First-principles data

Task: estimate the optPBE-vdW result for CrLaCl₆ in No. 225.
Answer: energy of formation -1.82 eV per atom

Q: What does r2SCAN0 give for the Sr_Ca defect (site 2 of 2) in two-layer pseudowollastonite (CaSiO₃) in No. 15 (1/6 substitution)?
A: The calculated widest gap near the Fermi level is 7.662 eV and the calculated gap between filled and empty levels is 7.662 eV.

Q: What does DFT-HSE06 give for Cu₁₀Ag₄PtNi in No. 6 (remark: doubtful: it includes the strain energy of another functional's geometry)?
A: The energy of formation is 0.08 eV per atom.

Task: estimate the mBEEF result for a (001)-oriented film of Al₂CoHf (slab thickness of about 13 Å, surface indexed in the ordered cell).
Answer: density of states within about 0.2 eV of the Fermi level 0.412 states/eV per atom

Task: estimate the SCAN result for the Oᵢ× defect in Cd₂SrK₂O₄ in No. 12 (27-atom simulation cell).
Answer: calculated widest gap near the Fermi level 1.371 eV and calculated gap between filled and empty levels 1.371 eV

Q: What does DD-r2SCANH give for Ga substituting for In in Cs2InCl5 in I4mm (1 in 4)?
A: The calculated widest gap near the Fermi level is 6.861 eV and the calculated gap between filled and empty levels is 6.861 eV.

Task: estimate the DFT-r2SCAN result for the v_V× defect in PtVNb₆ in No. 139 (32-atom supercell, referenced to the pure elements).
Answer: defect formation energy 1.80 eV

Task: estimate the DFT-PBEsol result for Cd substituting for Ga in MgGa in P-1 (1 in 16).
Answer: density of states within about 0.4 eV of the Fermi level 0.331 states/eV per atom

Q: What does N12 give for the V_Mo× defect (next to 3 Se and 3 Te) in Mo₂SSe₂Te in No. 187 (36-atom supercell, referenced to the pure elements) (remark: doubtful: it includes the strain energy of another functional's geometry)?
A: The defect formation energy is 4.52 eV.

Q: What does r2SCAN+rVV10 give for the Ga_Nb defect in NbS in No. 156 (1/18 substitution)?
A: The density of states within about 0.4 eV of the Fermi level is 0.582 states/eV per atom.

Task: estimate the DFT-PBEsol result for the (010) surface of Rb2In2As2O in C2/m (8.6 Å film).
Answer: ionization potential 3.97 eV

Task: estimate the DFT-r2SCAN result for a neutral N vacancy (next to 1 Hf, 2 Ti and 3 Zr) in HfZr2TiN4 in C2/m (32-atom cell).
Answer: mean outward shift of the defect site's first shell of neighbours 0.072 Å and largest shift of a host atom 0.132 Å